DFT results

crystal & symmetry & theory & result & expt. \\
\hline
cubic Nb$_3$AuZn & P2$_1$3 & PBEsol, quasi-harmonic to first order & linear thermal expansivity α averaged from 300 K to 1000 K using the PBEsol functional 8.6 ×10⁻⁶ K⁻¹; average linear thermal expansion coefficient at 300 K (PBEsol) 8.2 ×10⁻⁶ K⁻¹; Grüneisen γ (PBEsol, 300 K) 1.88; (∂P/∂T)_V at 300 K from PBEsol 4.58 MPa/K & - \\
cubic TmSb & Fm$\bar{3}$m & PBEsol, quasi-harmonic to first order & linear thermal expansivity α averaged from 300 K to 1000 K using the PBEsol functional 10.3 ×10⁻⁶ K⁻¹; average linear thermal expansion coefficient at 300 K (PBEsol) 10.1 ×10⁻⁶ K⁻¹; Grüneisen γ (PBEsol, 300 K) 1.40 & Grüneisen parameter -1.4 (single crystal, crystal-field Schottky contribution, below 10 K, not lattice value, thermal expansion) \\
cubic La$_3$S$_4$ & I$\bar{4}$3d & PBEsol, quasi-harmonic to first order & linear thermal expansivity α averaged from 300 K to 1000 K using the PBEsol functional 14.8 ×10⁻⁶ K⁻¹; average linear thermal expansion coefficient at 300 K (PBEsol) 14.1 ×10⁻⁶ K⁻¹; Grüneisen γ (PBEsol, 300 K) 2.01; (∂P/∂T)_V at 300 K from PBEsol 3.48 MPa/K & linear thermal expansion coefficient 11.4 10⁻⁶/K, Grüneisen parameter 2 (high-temperature value) \\
tetragonal SrPmAlO$_4$ & I4mm & PBEsol, quasi-harmonic to first order & linear thermal expansivity α averaged from 300 K to 1000 K using the PBEsol functional 13.3 ×10⁻⁶ K⁻¹; average linear thermal expansion coefficient at 300 K (PBEsol) 11.8 ×10⁻⁶ K⁻¹; Grüneisen γ (PBEsol, 300 K) 2.09 & - \\
rhombohedral PrNdSb$_2$ & R$\bar{3}$m & PBEsol, quasi-harmonic to first order & linear thermal expansivity α averaged from 300 K to 1000 K using the PBEsol functional 10.4 ×10⁻⁶ K⁻¹; average linear thermal expansion coefficient at 300 K (PBEsol) 10.3 ×10⁻⁶ K⁻¹; Grüneisen γ (PBEsol, 300 K) 1.45; (∂P/∂T)_V at 300 K from PBEsol 1.86 MPa/K & - \\
IrGa2 & Cmcm & PBEsol, quasi-harmonic to first order & linear thermal expansivity α averaged from 300 K to 1000 K using the PBEsol functional 10.6 ×10⁻⁶ K⁻¹; average linear thermal expansion coefficient at 300 K (PBEsol) 10.2 ×10⁻⁶ K⁻¹; Grüneisen γ (PBEsol, 300 K) 2.07; (∂P/∂T)_V at 300 K from PBEsol 5.36 MPa/K & - \\
monoclinic La$_3$Th$_5$P$_8$ & C2/m & PBEsol, quasi-harmonic to first order & linear thermal expansivity α averaged from 300 K to 1000 K using the PBEsol functional 7.2 ×10⁻⁶ K⁻¹; average linear thermal expansion coefficient at 300 K (PBEsol) 6.7 ×10⁻⁶ K⁻¹; Grüneisen γ (PBEsol, 300 K) 1.34; (∂P/∂T)_V at 300 K from PBEsol 2.08 MPa/K & - \\
hexagonal TbNiAl & P$\bar{6}$2m & PBEsol, quasi-harmonic to first order & linear thermal expansivity α averaged from 300 K to 1000 K using the PBEsol functional 13.1 ×10⁻⁶ K⁻¹; average linear thermal expansion coefficient at 300 K (PBEsol) 12.3 ×10⁻⁶ K⁻¹; Grüneisen γ (PBEsol, 300 K) 1.61; (∂P/∂T)_V at 300 K from PBEsol 3.62 MPa/K & - \\
CsCl-type TbCd & - & PBEsol, quasi-harmonic to first order & linear thermal expansivity α averaged from 300 K to 1000 K using the PBEsol functional 11.4 ×10⁻⁶ K⁻¹; average linear thermal expansion coefficient at 300 K (PBEsol) 11.4 ×10⁻⁶ K⁻¹; Grüneisen γ (PBEsol, 300 K) 1.28; (∂P/∂T)_V at 300 K from PBEsol 2.14 MPa/K & - \\
hexagonal Nb$_5$Ga$_4$ & P6$_3$/mcm & PBEsol, quasi-harmonic to first order & linear thermal expansivity α averaged from 300 K to 1000 K using the PBEsol functional 8.0 ×10⁻⁶ K⁻¹; average linear thermal expansion coefficient at 300 K (PBEsol) 7.6 ×10⁻⁶ K⁻¹; Grüneisen γ (PBEsol, 300 K) 1.62; (∂P/∂T)_V at 300 K from PBEsol 3.89 MPa/K & - \\
orthorhombic Hf$_3$AlN & Cmcm & PBEsol, quasi-harmonic to first order & linear thermal expansivity α averaged from 300 K to 1000 K using the PBEsol functional 7.5 ×10⁻⁶ K⁻¹; average linear thermal expansion coefficient at 300 K (PBEsol) 6.8 ×10⁻⁶ K⁻¹; Grüneisen γ (PBEsol, 300 K) 1.43 & - \\
cubic LaRu$_4$Sb$_{12}$ & Im$\bar{3}$ & PBEsol, quasi-harmonic to first order & linear thermal expansivity α averaged from 300 K to 1000 K using the PBEsol functional 9.3 ×10⁻⁶ K⁻¹; average linear thermal expansion coefficient at 300 K (PBEsol) 8.9 ×10⁻⁶ K⁻¹; Grüneisen γ (PBEsol, 300 K) 1.63; (∂P/∂T)_V at 300 K from PBEsol 2.79 MPa/K & - \\
thiospinel CuIr2S4 & Fd-3m & PBEsol, quasi-harmonic to first order & linear thermal expansivity α averaged from 300 K to 1000 K using the PBEsol functional 8.0 ×10⁻⁶ K⁻¹; average linear thermal expansion coefficient at 300 K (PBEsol) 7.0 ×10⁻⁶ K⁻¹; Grüneisen γ (PBEsol, 300 K) 1.20; (∂P/∂T)_V at 300 K from PBEsol 2.66 MPa/K & - \\
LaRu4P12 & Im-3 & PBEsol, quasi-harmonic to first order & linear thermal expansivity α averaged from 300 K to 1000 K using the PBEsol functional 7.2 ×10⁻⁶ K⁻¹; average linear thermal expansion coefficient at 300 K (PBEsol) 6.3 ×10⁻⁶ K⁻¹; Grüneisen γ (PBEsol, 300 K) 1.43; (∂P/∂T)_V at 300 K from PBEsol 3.30 MPa/K & - \\
ScNb4GaSi3 & P21 & PBEsol, quasi-harmonic to first order & linear thermal expansivity α averaged from 300 K to 1000 K using the PBEsol functional 7.5 ×10⁻⁶ K⁻¹; average linear thermal expansion coefficient at 300 K (PBEsol) 6.8 ×10⁻⁶ K⁻¹; Grüneisen γ (PBEsol, 300 K) 1.52; (∂P/∂T)_V at 300 K from PBEsol 3.43 MPa/K & - \\
tetragonal NdSbTe & P4/nmm & PBEsol, quasi-harmonic to first order & linear thermal expansivity α averaged from 300 K to 1000 K using the PBEsol functional 12.2 ×10⁻⁶ K⁻¹; average linear thermal expansion coefficient at 300 K (PBEsol) 12.0 ×10⁻⁶ K⁻¹; Grüneisen γ (PBEsol, 300 K) 1.65; (∂P/∂T)_V at 300 K from PBEsol 2.32 MPa/K & - \\
Sm2O2(CN2) & P-3m1 & PBEsol, quasi-harmonic to first order & linear thermal expansivity α averaged from 300 K to 1000 K using the PBEsol functional 8.9 ×10⁻⁶ K⁻¹; average linear thermal expansion coefficient at 300 K (PBEsol) 7.9 ×10⁻⁶ K⁻¹; Grüneisen γ (PBEsol, 300 K) 1.38 & - \\
PmRu2CP & Cmcm & PBEsol, quasi-harmonic to first order & linear thermal expansivity α averaged from 300 K to 1000 K using the PBEsol functional 7.3 ×10⁻⁶ K⁻¹; average linear thermal expansion coefficient at 300 K (PBEsol) 6.6 ×10⁻⁶ K⁻¹; Grüneisen γ (PBEsol, 300 K) 1.68 & - \\
rock-salt NdSe & Fm-3m & PBEsol, quasi-harmonic to first order & linear thermal expansivity α averaged from 300 K to 1000 K using the PBEsol functional 11.9 ×10⁻⁶ K⁻¹; average linear thermal expansion coefficient at 300 K (PBEsol) 11.4 ×10⁻⁶ K⁻¹; Grüneisen γ (PBEsol, 300 K) 1.76; (∂P/∂T)_V at 300 K from PBEsol 2.79 MPa/K & - \\
FeSi-type ZrSb & - & PBEsol, quasi-harmonic to first order & linear thermal expansivity α averaged from 300 K to 1000 K using the PBEsol functional 9.2 ×10⁻⁶ K⁻¹; average linear thermal expansion coefficient at 300 K (PBEsol) 8.8 ×10⁻⁶ K⁻¹; Grüneisen γ (PBEsol, 300 K) 1.66 & - \\
tetragonal Mg$_2$Rh$_5$GeB$_2$ & P4/mbm & PBEsol, quasi-harmonic to first order & linear thermal expansivity α averaged from 300 K to 1000 K using the PBEsol functional 10.3 ×10⁻⁶ K⁻¹; average linear thermal expansion coefficient at 300 K (PBEsol) 9.3 ×10⁻⁶ K⁻¹; Grüneisen γ (PBEsol, 300 K) 1.99; (∂P/∂T)_V at 300 K from PBEsol 5.73 MPa/K & - \\
tetragonal Nb$_5$GaSb$_2$ & I4/mcm & PBEsol, quasi-harmonic to first order & linear thermal expansivity α averaged from 300 K to 1000 K using the PBEsol functional 8.4 ×10⁻⁶ K⁻¹; average linear thermal expansion coefficient at 300 K (PBEsol) 8.0 ×10⁻⁶ K⁻¹; Grüneisen γ (PBEsol, 300 K) 1.90; (∂P/∂T)_V at 300 K from PBEsol 4.20 MPa/K & - \\
orthorhombic Mo$_2$OsB$_2$ & Pnnm & PBEsol, quasi-harmonic to first order & linear thermal expansivity α averaged from 300 K to 1000 K using the PBEsol functional 7.2 ×10⁻⁶ K⁻¹; average linear thermal expansion coefficient at 300 K (PBEsol) 6.3 ×10⁻⁶ K⁻¹; Grüneisen γ (PBEsol, 300 K) 2.08; (∂P/∂T)_V at 300 K from PBEsol 6.30 MPa/K & - \\
skutterudite LaRu$_4$As$_{12}$ & - & PBEsol, quasi-harmonic to first order & linear thermal expansivity α averaged from 300 K to 1000 K using the PBEsol functional 8.9 ×10⁻⁶ K⁻¹; average linear thermal expansion coefficient at 300 K (PBEsol) 8.3 ×10⁻⁶ K⁻¹; Grüneisen γ (PBEsol, 300 K) 1.59; (∂P/∂T)_V at 300 K from PBEsol 3.43 MPa/K & - \\